Computed values

GGA-PBEsol gives Zr₄PdAg [P4/mmm] a lowest zone-centre optic mode frequency (negative when imaginary) of 79.85 cm-1.

GGA-PBEsol predicts that YRhPdZn [F-43m] has a lowest zone-centre optic mode frequency (negative when imaginary) of 122.3 cm-1.

PET-MAD-S 1.6 (machine-learned potential) predicts that HfZrSn₂S₈ [I-4m2] has a lowest zone-centre optic mode frequency (negative when imaginary) of -55.54 cm-1.

GGA-PBEsol predicts that CdHg₄ZnS₆ [Cm] has a lowest zone-centre optic mode frequency (negative when imaginary) of 26.17 cm-1.

PET-OMAD-S (machine-learned potential) gives YRh₂Sn [P6₃/mmc] a lowest zone-centre optic mode frequency (negative when imaginary) of 62.95 cm-1.

PET-OMAD-S (machine-learned potential) gives LaAgZn2 [Pnma] a lowest zone-centre optic mode frequency (negative when imaginary) of 50.51 cm-1.

MACE-MPA-0 (machine-learned potential) predicts that ZrSnS₄ [Imma] has a lowest zone-centre optic mode frequency (negative when imaginary) of 50.44 cm-1.

PET-OMat-S (machine-learned potential) predicts that ZrNb₂CN₂ [P-3m1] has a lowest zone-centre optic mode frequency (negative when imaginary) of 102.7 cm-1.

DFT-LDA gives Mo₂RhNi [I4/mmm] a lowest zone-centre optic mode frequency (negative when imaginary) of 153.5 cm-1.

PET-OMat-S (machine-learned potential) gives Co₂Pd₃Ni [P3m1] a lowest zone-centre optic mode frequency (negative when imaginary) of 48.99 cm-1.

GGA-PBEsol predicts that SrRuRhP2 [I-4m2] has a lowest zone-centre optic mode frequency (negative when imaginary) of 95.60 cm-1.

PET-OMat-S (machine-learned potential) gives YRhAu₂ [I4/mmm] a lowest zone-centre optic mode frequency (negative when imaginary) of 78.31 cm-1.

PET-OMat-S (machine-learned potential) gives ordered NbW₀.₅Mo₀.₅ [P4/mmm] a lowest zone-centre optic mode frequency (negative when imaginary) of 121.8 cm-1.

PET-OMat-S (machine-learned potential) gives IrCo₂Ni₂Al₅ [P4mm] a lowest zone-centre optic mode frequency (negative when imaginary) of 80.01 cm-1.

GGA-PBEsol gives BaScAuTe₃ [P2₁/m] a lowest zone-centre optic mode frequency (negative when imaginary) of 22.15 cm-1.

PET-OMat-S (machine-learned potential) predicts that IrCo₄ [I4/m] has a lowest zone-centre optic mode frequency (negative when imaginary) of 148.8 cm-1.

GGA-PBEsol predicts that LaScNiS3 [P21/m] has a lowest zone-centre optic mode frequency (negative when imaginary) of 71.42 cm-1.

GGA-PBEsol predicts that CuZn2P2O8 [P-1] has a lowest zone-centre optic mode frequency (negative when imaginary) of 104.3 cm-1.

GGA-PBEsol gives Ca₃Pd₂Sn₃ [C2/m] a lowest zone-centre optic mode frequency (negative when imaginary) of 39.99 cm-1.

GGA-PBEsol gives Hf₅Zn [Cmmm] a lowest zone-centre optic mode frequency (negative when imaginary) of 88.27 cm-1.

GGA-PBEsol predicts that CoAgAl2 [Fm-3m] has a lowest zone-centre optic mode frequency (negative when imaginary) of 130.0 cm-1.

GGA-PBEsol gives Ca₂Pd₂Bi [C2/c] a lowest zone-centre optic mode frequency (negative when imaginary) of 54.81 cm-1.

GGA-PBEsol gives SrScAgSeTe₂ [Cmcm] a lowest zone-centre optic mode frequency (negative when imaginary) of 30.03 cm-1.

GGA-PBEsol gives Y₄Ag₂ZnAl [R-3m] a lowest zone-centre optic mode frequency (negative when imaginary) of 54.67 cm-1.